Simulation summary

## Au (space group I4/mmm), (001) surface, 10.1 Å film
MACE-MPA-0 (machine-learned potential) results
E_surf: 1.07 J/m2
expt.: Au (fcc, Fm-3m): mean surface energy 1.4 J/m²